{"formula": "orthorhombic SnGe2N4", "sg": "Imma, No. 74", "xc": "HSE06+D3(BJ)", "calculated largest Eg near the Fermi energy [eV]": 2.020, "calculated gap between the highest occupied and lowest unoccupied levels [eV]": 2.020}
{"formula": "Si3C", "sg": "P-4m2", "case": "under +1.2% of biaxial strain in the (001) plane", "xc": "AM05", "DOS near EF (about ±0.4 eV) [states/eV per atom]": 0.141}
{"formula": "Bi2InSbS2Te4", "case": "Mg substituting for Bi (site 2 of 2) in a sheet, 1 in 4", "xc": "PBEsol", "substitutional energy [eV]": -0.54}
{"formula": "ThCr2Si2-type BaRh2As2", "sg": "I4/mmm, No. 139", "case": "(101) facet, 11.5 Å thick film", "xc": "rev-vdW-DF2", "surface energy σ [J/m2]": 0.97}
{"formula": "trigonal HfSnS4", "sg": "P-3m1, No. 164", "case": "Bi incorporated on the Sn sublattice (Bi_Sn), sublattice concentration 1/4", "xc": "HSEsol", "remark": "doubtful", "total spin magnetic moment of the cell [μB]": 0.500, "largest local spin magnetic moment μ_spin [μB]": 0.057}
{"formula": "rhombohedral NaCrSe2", "sg": "R-3m, No. 166", "case": "neutral Na vacancy defect (Vac_Na), 28-atom host supercell, chemical potentials taken from the elemental phases", "xc": "PBEsol", "formation enthalpy [eV]": 1.94}
{"formula": "MoSi2-type Zr2Pd", "sg": "I4/mmm", "case": "(100) surface, 8.3 Å film", "xc": "PBEsol", "surface energy σ [J/m2]": 2.11}
{"formula": "rhombohedral CoSi2 (cobalt disilicide)", "sg": "R-3m, No. 166", "case": "Pt incorporated on the Co sublattice (Pt_Co), -1% biaxial strain in the (111) plane, 1/8 doping", "xc": "LDA", "remark": "doubtful: it includes the strain energy of another functional's geometry", "substitutional energy [eV]": 0.47}
{"formula": "hexagonal WVS4", "sg": "P-6m2, No. 187", "case": "Br incorporated on the S sublattice (Br_S) (next to 3 V), 25% Br-doped", "xc": "r²SCAN", "total spin magnetic moment of the cell [μB]": 0.000, "largest local spin magnetic moment μ_spin [μB]": 0.000}
{"formula": "TiSi", "sg": "Cmmm", "case": "(100) surface, 5.4 Å film", "xc": "PBEsol", "surface energy σ [J/m2]": 1.80}
{"formula": "β-zirconium monosilicide", "sg": "Cmcm, No. 63", "xc": "LDA", "remark": "doubtful", "mean Fermi velocity ⟨vF⟩ [10⁵ m/s]": 4.858}
{"formula": "orthorhombic InGa2As3", "sg": "Imm2, No. 44", "case": "(100) facet, 6.1 Å thick film", "xc": "PET-MAD-S 1.6+D3(BJ) (machine-learned potential)", "surface energy σ [J/m2]": 0.80}
{"formula": "rhombohedral KNaI2", "sg": "R-3m, No. 166", "case": "neutral K vacancy defect (Vac_K), 28 atoms/cell", "xc": "LDA", "remark": "doubtful: the moment doesn't fit the electron count, so bands are partly filled on this k-mesh", "total spin magnetic moment of the cell [μB]": 0.657, "largest local spin magnetic moment μ_spin [μB]": 0.041}
{"formula": "InGaSTe", "case": "two-dimensional (2D) nanosheet", "xc": "HSE06", "remark": "doubtful", "CBM depth below vacuum [eV]": 4.18}
{"formula": "orthorhombic SiO2 (silicon(IV) oxide)", "sg": "C222_1, No. 20", "case": "(110) facet, 4.4 Å thick film", "measured": "SiO2 (phase not stated): mean surface energy = 0.307 J/m² (silica)", "xc": "PET-MAD-S 1.6 (machine-learned potential)", "surface energy σ [J/m2]": 0.65}
{"formula": "NaLiAg2In4S8", "sg": "C2", "xc": "PBEsol", "ΔE_mix vs. I-4 LiAgIn2S4 and I-4 NaAgIn2S4 [meV atom⁻¹]": 5.298}
{"formula": "delta′-dititanium nitride", "case": "(001) facet, 4.4 Å thick film", "xc": "PBE", "DOS near EF (about ±0.2 eV) [states/eV per atom]": 0.585}
{"formula": "rhombohedral Cd2SeTe", "sg": "R3m, No. 160", "case": "Sb incorporated on the Cd sublattice (Sb_Cd) (next to 3 Se and 1 Te), sublattice concentration 1/14", "xc": "PBEsol", "calculated largest Eg near the Fermi energy [eV]": 0.749, "calculated gap between the highest occupied and lowest unoccupied levels [eV]": 0.000}
{"formula": "rhombohedral In2Ga2P3As", "sg": "R3m, No. 160", "case": "(11-20) facet, 8.2 Å thick film", "xc": "PBE+D3", "calculated lowest direct band-gap energy E_dir [eV]": 1.319}
{"formula": "BiSbSTe2", "sg": "R3m", "case": "sheet, 2 layers", "xc": "revPBE+D3", "cleavage energy Ecl [J/m2]": 0.54}
{"formula": "MoGe", "sg": "P213", "xc": "PBE", "DOS near EF (about ±0.2 eV) [states/eV per atom]": 0.721}
{"formula": "rhombohedral Cd5STe4", "sg": "R3m, No. 160", "xc": "LDA", "a-axis lattice constant [angstrom]": 4.453, "lattice constant c [angstrom]": 54.51}
{"formula": "CdO", "sg": "Fm-3m", "case": "(110) surface, 8.3 Å film", "measured": "CdO (Fm-3m): mean surface energy = 0.5 J/m² (rough surface enthalpy from heat of dissolution of powder, heat of solution calorimetry)", "xc": "revPBE", "remark": "doubtful: it includes the strain energy of another functional's geometry", "surface energy σ [J/m2]": 0.97}
{"formula": "monoclinic HfZr7C3N5", "sg": "Cm, No. 8", "xc": "PET-OMat-S (machine-learned potential)", "polycrystalline transverse sound velocity [km/s]": 4.461, "Debye temperature derived from elastic moduli [K]": 635.3}
{"formula": "spinel CdGa2O4", "sg": "Fd-3m", "xc": "MACE-MPA-0+D3(BJ) (machine-learned potential)", "shear modulus (VRH average) [GPa]": 53.13, "Young's modulus (Voigt–Reuss–Hill average) [GPa]": 143.3, "elastic constant C11 [GPa]": 192.4, "elastic constant C12 [GPa]": 140.9, "elastic constant C44 [GPa]": 85.90}
{"formula": "Nb6AlSn", "sg": "Pm-3", "xc": "PBEsol", "volume per atom [Å3/atom]": 17.6}
{"formula": "cubic Ru2FeSn", "sg": "Fm-3m, No. 225", "case": "neutral antisite Fe on the Sn sublattice (Fe_Sn), 32 atoms/cell", "xc": "AM05", "DOS near EF (about ±0.4 eV) [states/eV per atom]": 0.868, "electron spin polarization in an energy window around EF [%]": 22.33, "total spin magnetic moment of the cell [μB]": 35.46, "largest local spin magnetic moment μ_spin [μB]": 3.047}
{"formula": "trigonal CaCd2P2", "sg": "P-3m1, No. 164", "case": "(11-20) facet, 4.3 Å thick film", "xc": "PBE", "CBM depth below vacuum [eV]": 3.55}
{"formula": "Mo2S3Se", "sg": "P21/m", "case": "sheet, 2 layers", "xc": "LDA", "remark": "doubtful", "me* [m0]": 0.63}
{"formula": "SnSi5C3Ge3", "sg": "Cm", "xc": "GFN1-xTB (tight binding)", "DOS near EF (about ±0.4 eV) [states/eV per atom]": 0.214}
{"formula": "rhombohedral LiMoC2", "sg": "R-3m, No. 166", "case": "(11-20) facet, 6.1 Å thick film", "xc": "r²SCAN", "mean nearest-neighbour distance [angstrom]": 1.975, "distance between the top and bottom atomic planes of the slab [angstrom]": 4.809, "minimum atomic pair distance r_min [angstrom]": 1.874}
{"formula": "Au3AgIn", "sg": "P3m1", "case": "(11-20) surface, 6.9 Å film", "xc": "PBE", "surface energy σ [J/m2]": 0.65}